DFT results

Formula  Space group  Theory  Result
Se2S  C2  r2SCAN+rVV10 and r2SCAN  elastic tensor component C44 16.4 GPa; elastic tensor component C55 20.5 GPa; elastic tensor component C66 5.2 GPa; elastic tensor component C15 -9.8 GPa; elastic tensor component C25 7.5 GPa; elastic tensor component C35 0.7 GPa
Cu2ZnSiTe2Se2  Fmm2  DFT (r2SCAN)  elastic tensor component C11 103 GPa; elastic tensor component C12 29.2 GPa; elastic tensor component C13 50.9 GPa; elastic tensor component C22 114 GPa; elastic tensor component C23 50.1 GPa; elastic tensor component C33 86.9 GPa
TlV3O6(SeO3)2  P6_3  DFT (r2SCAN)  elastic tensor component C11 97.7 GPa; elastic tensor component C12 45.8 GPa; elastic tensor component C13 12.1 GPa; elastic tensor component C33 33.1 GPa; elastic tensor component C44 16.3 GPa
Hf3O3N2  Cmc21  DFT (r2SCAN)  elastic tensor component C11 319 GPa; elastic tensor component C12 159 GPa; elastic tensor component C13 127 GPa; elastic tensor component C22 347 GPa; elastic tensor component C23 105 GPa; elastic tensor component C33 306 GPa
BaAl2O4 (barium aluminate)  Ama2  DFT (r2SCAN)  elastic tensor component C11 169 GPa; elastic tensor component C12 73.9 GPa; elastic tensor component C13 40.4 GPa; elastic tensor component C22 169 GPa; elastic tensor component C23 67.9 GPa; elastic tensor component C33 132 GPa
Ga2Te2Se  Cc  r2SCAN+rVV10 and r2SCAN  elastic tensor component C46 1.3 GPa
MgGa2Te2Se2  C2  r2SCAN+rVV10 and r2SCAN  elastic tensor component C46 -0.1 GPa
potassium copper niobium selenide (KCu2NbSe4)  Ama2  r2SCAN+rVV10 and r2SCAN  elastic tensor component C44 10.0 GPa; elastic tensor component C55 10.0 GPa; elastic tensor component C66 7.3 GPa
ordered Mg0.5Hg0.5Se  R3m  r2SCAN+rVV10 and r2SCAN  elastic tensor component C11 77.3 GPa; elastic tensor component C12 43.3 GPa; elastic tensor component C13 36.6 GPa; elastic tensor component C33 76.9 GPa; elastic tensor component C44 12.4 GPa; elastic tensor component C14 -6.5 GPa
Bi4V2O11  Cm  DFT (r2SCAN)  elastic tensor component C11 94.9 GPa; elastic tensor component C12 43.6 GPa; elastic tensor component C13 27.2 GPa; elastic tensor component C22 83.4 GPa; elastic tensor component C23 37.3 GPa; elastic tensor component C33 93.0 GPa
bismuth gallium telluride (BiGaTe)  Cm  r2SCAN+rVV10 and r2SCAN  elastic tensor component C11 28.3 GPa; elastic tensor component C12 8.5 GPa; elastic tensor component C13 13.5 GPa; elastic tensor component C22 66.7 GPa; elastic tensor component C23 15.8 GPa; elastic tensor component C33 39.2 GPa
Ag4(SO4)Te  P213  DFT (r2SCAN)  elastic tensor component C11 67.3 GPa; elastic tensor component C12 32.0 GPa; elastic tensor component C44 14.9 GPa
SrCaLaBiO6  Pc  DFT (r2SCAN)  elastic tensor component C46 3.5 GPa
calcium niobium fluoride (CaNb2F12)  C2  r2SCAN+rVV10 and r2SCAN  elastic tensor component C46 -3.7 GPa
Sr2ZnAsP  Cmc2_1  r2SCAN+rVV10 and r2SCAN  elastic tensor component C11 114 GPa; elastic tensor component C12 38.3 GPa; elastic tensor component C13 29.7 GPa; elastic tensor component C22 55.0 GPa; elastic tensor component C23 40.8 GPa; elastic tensor component C33 63.3 GPa
potassium lead oxide (K2Pb2O3)  I2_13  DFT (r2SCAN)  elastic tensor component C11 43.2 GPa; elastic tensor component C12 15.2 GPa; elastic tensor component C44 16.2 GPa
VBO4  I-4  DFT (r2SCAN)  elastic tensor component C11 67.9 GPa; elastic tensor component C12 -34.9 GPa; elastic tensor component C13 11.8 GPa; elastic tensor component C33 99.6 GPa; elastic tensor component C44 12.9 GPa; elastic tensor component C66 32.8 GPa
gallium sulfide (Ga7S10)  R32  DFT (r2SCAN)  elastic tensor component C11 50.9 GPa; elastic tensor component C12 10.6 GPa; elastic tensor component C13 11.3 GPa; elastic tensor component C33 80.6 GPa; elastic tensor component C44 22.1 GPa; elastic tensor component C14 -2.7 GPa
silver zinc gallium selenide (AgZnGaSe3)  Cm  r2SCAN+rVV10 and r2SCAN  elastic tensor component C46 -7.5 GPa
Li2B3O4F3  P2_12_12_1  DFT (r2SCAN)  elastic tensor component C44 32.9 GPa; elastic tensor component C55 15.0 GPa; elastic tensor component C66 9.2 GPa
ordered Mg0.5Zn0.5Te  P-4m2  r2SCAN+rVV10 and r2SCAN  elastic tensor component C11 73.8 GPa; elastic tensor component C12 22.1 GPa; elastic tensor component C13 37.2 GPa; elastic tensor component C33 62.3 GPa; elastic tensor component C44 22.6 GPa; elastic tensor component C66 10.3 GPa
Li3MnO4 (lithium manganate(V))  Pmn2_1  r2SCAN+U and HSE06  elastic tensor component C11 120 GPa; elastic tensor component C12 54.4 GPa; elastic tensor component C13 46.9 GPa; elastic tensor component C22 120 GPa; elastic tensor component C23 44.7 GPa; elastic tensor component C33 107 GPa
sulvanite-type copper tantalum selenide  -  DFT (r2SCAN)  elastic tensor component C11 80.0 GPa; elastic tensor component C12 16.5 GPa; elastic tensor component C44 20.3 GPa
copper indium gallium telluride (Cu2InGaTe4)  I-4  r2SCAN+rVV10 and r2SCAN  elastic tensor component C16 0.4 GPa
SrAg2GeS4  I222  DFT (r2SCAN)  elastic tensor component C44 19.1 GPa; elastic tensor component C55 19.8 GPa; elastic tensor component C66 19.2 GPa
CaY2SnO6  R3  DFT (r2SCAN)  elastic tensor component C11 253 GPa; elastic tensor component C12 126 GPa; elastic tensor component C13 87.7 GPa; elastic tensor component C33 173 GPa; elastic tensor component C44 66.0 GPa; elastic tensor component C14 5.2 GPa
Sr6Fe(CN2)2N3  P2_12_12  r2SCAN and PBEsol+U  elastic tensor component C11 122 GPa; elastic tensor component C12 45.2 GPa; elastic tensor component C13 36.8 GPa; elastic tensor component C22 101 GPa; elastic tensor component C23 36.4 GPa; elastic tensor component C33 99.1 GPa
BaV2F12  C2  r2SCAN+rVV10 and r2SCAN  elastic tensor component C44 0.5 GPa; elastic tensor component C55 9.0 GPa; elastic tensor component C66 7.7 GPa; elastic tensor component C15 -1.5 GPa; elastic tensor component C25 -0.3 GPa; elastic tensor component C35 -1.8 GPa
BaSrNF  R3m  DFT (r2SCAN)  elastic tensor component C11 105 GPa; elastic tensor component C12 39.3 GPa; elastic tensor component C13 18.6 GPa; elastic tensor component C33 98.7 GPa; elastic tensor component C44 7.5 GPa; elastic tensor component C14 -2.5 GPa
bismuth manganese palladium oxide (Bi2MnPdO6)  R3  r2SCAN+U and HSE06  elastic tensor component C11 196 GPa; elastic tensor component C12 121 GPa; elastic tensor component C13 67.1 GPa; elastic tensor component C33 131 GPa; elastic tensor component C44 52.9 GPa; elastic tensor component C14 4.1 GPa
Ba3Sc2Ge4O14  C2  DFT (r2SCAN)  elastic tensor component C46 -2.9 GPa
Co2ScSnO6  R3  r2SCAN+U and HSE06  elastic tensor component C11 323 GPa; elastic tensor component C12 153 GPa; elastic tensor component C13 122 GPa; elastic tensor component C33 256 GPa; elastic tensor component C44 78.7 GPa; elastic tensor component C14 3.2 GPa